According to PBEsol on r²SCAN+rVV10 geometries, a Pca2_1 ZrO<sub>2</sub> (011) slab in vacuum (6 cation layers) (c-axis polarization, 38 Å² cell, 3 H<sub>2</sub>O added to each surface, 1 H⁺ relocated from the positively poled to the negatively poled surface) (remark: not checked against measurements; some molecules are loosely bound and turn easily; sensitive to the arrangement of H) has an E<sub>vac</sub> at the face with positive polarisation charge referenced to E<sub>vac</sub> at the face with negative polarisation charge of -0.78 eV.
At the LDA on r²SCAN+rVV10 geometries level, a free-standing (111) film of 5 cation layers cut from polar orthorhombic (Pca21) Hf0.5Zr0.5O2 (polar axis c, Hf and Zr in alternate planes, with 1 × (O replaced by N on the positive face and H⁺ added on the negative face) per 45 Å² cell) (remark: not checked against measurements; sensitive to the arrangement of H) shows an E<sub>vac</sub> at the face with positive polarisation charge referenced to E<sub>vac</sub> at the face with negative polarisation charge of 0.51 eV.